First-principles data

HfO2: the (−111) surface of monoclinic HfO2 with 1 C, 1 O and 2 H added, structure ef7343; PBEsol; energy from the start: -3.61 eV
diamond (111) with mixed Cl/F/H termination (1/3 ML each); LDA (remark: counted from the hydrogen-terminated face); added surface stress: -3.25 N/m
Be₂Al₂SnO₇ (space group R32), (10-14) surface; r2SCAN+rVV10; ionisation energy by the slab's functional: 8.58 eV; electron affinity by the slab's functional: 5.14 eV
RbAlP₂O₆Cl₂ (space group P-3m1); DD-r2SCANH with spin-orbit coupling; excess of the least direct gap over the band gap by DD-r2SCANH: 0.00 eV